Calculated properties

Task: estimate the r²SCAN result for tetragonal KBaMg₂Si₂ (P4mm) (elements: Mg and Si).
Answer: energy of the cheapest swap of Mg and Si 0.33 eV